First-principles data

F1 La1 Te1 (P63/mmc, No. 194); DFT-r2SCAN; La RMS displacement per axis at 298 K 0.083 angstrom; Te RMS displacement per axis at 298 K 0.091 angstrom; F RMS displacement per axis at 298 K 0.101 angstrom
NaTlF4 (P3121); DFT-r2SCAN; Na RMS displacement per axis at 298 K 0.123 angstrom; Tl RMS displacement per axis at 298 K 0.087 angstrom; F RMS displacement per axis at 298 K 0.123 angstrom
Al1 Ga1 Mg1 O4 (P4122, No. 91); DFT-r2SCAN; Mg RMS displacement per axis at 298 K 0.063 angstrom; Ga RMS displacement per axis at 298 K 0.055 angstrom; Al RMS displacement per axis at 298 K 0.057 angstrom; O RMS displacement per axis at 298 K 0.062 angstrom
Sc3In3ZrSe8 (R-3m); r²SCAN+rVV10; Sc RMS displacement per axis at 298 K 0.098 angstrom; In RMS displacement per axis at 298 K 0.169 angstrom; Zr RMS displacement per axis at 298 K 0.096 angstrom; Se RMS displacement per axis at 298 K 0.097 angstrom
U2Co3Ge (P63/mmc); DFT-r2SCAN; U RMS displacement per axis at 298 K 0.070 angstrom; Co RMS displacement per axis at 298 K 0.075 angstrom; Ge RMS displacement per axis at 298 K 0.066 angstrom
Cd1 O2 Zn1 (P-4m2, No. 115); DFT-r2SCAN; Cd RMS displacement per axis at 298 K 0.112 angstrom; Zn RMS displacement per axis at 298 K 0.104 angstrom; O RMS displacement per axis at 298 K 0.105 angstrom
BaSnF6 (R-3); DFT-r2SCAN; Ba RMS displacement per axis at 298 K 0.100 angstrom; Sn RMS displacement per axis at 298 K 0.088 angstrom; F RMS displacement per axis at 298 K 0.126 angstrom
Co7 Ni1 Si16 (Fm-3m, No. 225); DFT-r2SCAN; Co RMS displacement per axis at 298 K 0.062 angstrom; Ni RMS displacement per axis at 298 K 0.065 angstrom; Si RMS displacement per axis at 298 K 0.067 angstrom
O4 Sn1 Ti1 (I-4m2, No. 119); DFT-r2SCAN; Ti RMS displacement per axis at 298 K 0.072 angstrom; Sn RMS displacement per axis at 298 K 0.060 angstrom; O RMS displacement per axis at 298 K 0.085 angstrom
GaAlO2 (R-3m); DFT-r2SCAN; Ga RMS displacement per axis at 298 K 0.084 angstrom; Al RMS displacement per axis at 298 K 0.054 angstrom; O RMS displacement per axis at 298 K 0.059 angstrom
EuAl2Cl8 (P2/c); r²SCAN+rVV10; Eu RMS displacement per axis at 298 K 0.160 angstrom; Al RMS displacement per axis at 298 K 0.154 angstrom; Cl RMS displacement per axis at 298 K 0.180 angstrom
La3SbN2 (Pmmn); DFT-r2SCAN; La RMS displacement per axis at 298 K 0.096 angstrom; Sb RMS displacement per axis at 298 K 0.103 angstrom; N RMS displacement per axis at 298 K 0.097 angstrom
FeCo (Fd-3m); DFT-r2SCAN; Fe RMS displacement per axis at 298 K 0.060 angstrom; Co RMS displacement per axis at 298 K 0.061 angstrom
F6 Si1 Zn1 (R-3, No. 148); DFT-r2SCAN; Zn RMS displacement per axis at 298 K 0.087 angstrom; Si RMS displacement per axis at 298 K 0.077 angstrom; F RMS displacement per axis at 298 K 0.105 angstrom
As2 F12 Zn1 (P-1, No. 2); r²SCAN+rVV10; Zn RMS displacement per axis at 298 K 0.112 angstrom; As RMS displacement per axis at 298 K 0.103 angstrom; F RMS displacement per axis at 298 K 0.133 angstrom
Al1 H1 Si1 Sr1 (P3m1, No. 156); DFT-r2SCAN; Sr RMS displacement per axis at 298 K 0.095 angstrom; Al RMS displacement per axis at 298 K 0.086 angstrom; Si RMS displacement per axis at 298 K 0.090 angstrom; H RMS displacement per axis at 298 K 0.149 angstrom
CuAlCl4 (Pna21); r²SCAN+rVV10; Cu RMS displacement per axis at 298 K 0.189 angstrom; Al RMS displacement per axis at 298 K 0.139 angstrom; Cl RMS displacement per axis at 298 K 0.165 angstrom
Mn2 S1 Se3 (Pm, No. 6); r²SCAN+rVV10; Mn RMS displacement per axis at 298 K 0.094 angstrom; Se RMS displacement per axis at 298 K 0.097 angstrom; S RMS displacement per axis at 298 K 0.098 angstrom
Al2 In1 Sb3 (Cc, No. 9); r²SCAN+rVV10; In RMS displacement per axis at 298 K 0.118 angstrom; Al RMS displacement per axis at 298 K 0.110 angstrom; Sb RMS displacement per axis at 298 K 0.105 angstrom
Hf1 Mo1 Si1 (Pnma, No. 62); DFT-r2SCAN; Hf RMS displacement per axis at 298 K 0.057 angstrom; Mo RMS displacement per axis at 298 K 0.052 angstrom; Si RMS displacement per axis at 298 K 0.061 angstrom
BaTb2S4 (Pnma); r²SCAN+rVV10; Ba RMS displacement per axis at 298 K 0.092 angstrom; Tb RMS displacement per axis at 298 K 0.085 angstrom; S RMS displacement per axis at 298 K 0.090 angstrom
C1 N1 Ti2 (R-3m, No. 166); DFT-r2SCAN; Ti RMS displacement per axis at 298 K 0.054 angstrom; C RMS displacement per axis at 298 K 0.057 angstrom; N RMS displacement per axis at 298 K 0.058 angstrom
Al1 Ga1 N2 (P3m1, No. 156); DFT-r2SCAN; Ga RMS displacement per axis at 298 K 0.056 angstrom; Al RMS displacement per axis at 298 K 0.057 angstrom; N RMS displacement per axis at 298 K 0.060 angstrom
La2 Li1 Rb1 Se4 (Cmcm, No. 63); r²SCAN+rVV10; Rb RMS displacement per axis at 298 K 0.149 angstrom; Li RMS displacement per axis at 298 K 0.131 angstrom; La RMS displacement per axis at 298 K 0.095 angstrom; Se RMS displacement per axis at 298 K 0.111 angstrom